Within r²SCAN-D4//ωB97X-D3(BJ), the gas-phase ion-pair formation e⁻ + Hf(NHtBu)(OMe)3 → Hf(NHtBu)(OMe)2⁺ (rearranged) + OCH3⁻ + e⁻ (remark: not checked against measurements) is found to have a thermochemical threshold E_th(0 K) of 9.04 eV. Within ωB97M-V//ωB97X-D3(BJ), gas-phase e⁻ + SiF3(hmds) → [SiF3]⁺ + hmds + 2 e⁻ (dissociative electron-impact ionization) (hmds: bis(trimethylsilyl)amido) (remark: not checked against measurements) is found to have a thermochemical threshold E_th(0 K) of 14.45 eV. Within ωB97M-V//ωB97X-D3(BJ), the gas-phase dissociative electron attachment e⁻ + PMe2(OiPr) → PMe2⁻ + OiPr (remark: not checked against measurements) is found to have a thermochemical threshold E_th(0 K) of 3.10 eV. the gas-phase dissociative ionization e⁻ + Cu(dmae)2 → Cu(dmae) + dmae⁺ (rearranged) + 2 e⁻ (dmae: 2-dimethylaminoethoxo) was studied in PBE0-D3(BJ)//ωB97X-D3(BJ) (remark: not checked against measurements), where its thermochemical threshold E_th(0 K) equals 8.48 eV. Within PBE0-D3(BJ)//ωB97X-D3(BJ), the gas-phase dissociative ionization e⁻ + Sc(NH2)(OEt)2 → Sc(NH2)(OEt)⁺ + OEt + 2 e⁻ (remark: not checked against measurements; a structure keeps a stray imaginary mode) is found to have a thermochemical threshold E_th(0 K) of 10.42 eV. Within B2GP-PLYP-D3(BJ)//ωB97X-D3(BJ), the gas-phase dissociative ionization e⁻ + Mg(NH2)(NHtBu) → Mg(NH2) + NHtBu⁺ (rearranged) + 2 e⁻ (remark: not checked against measurements) is found to have a thermochemical threshold E_th(0 K) of 8.24 eV. Within PBE0-D3(BJ)//ωB97X-D3(BJ), the gas-phase ion-pair formation e⁻ + La(OH)(OEt)2 → La(OEt)2⁺ + OH⁻ + e⁻ (remark: not checked against measurements) is found to have a thermochemical threshold E_th(0 K) of 8.13 eV. Within CCSD(T)//ωB97X-D3(BJ), the gas-phase dissociative electron attachment e⁻ + Nb(O)HEt2 → Nb(O)Et2 + H⁻ (remark: not checked against measurements; some of this molecule's thresholds have a large triples correction) is found to have a thermochemical threshold E_th(0 K) of 2.36 eV.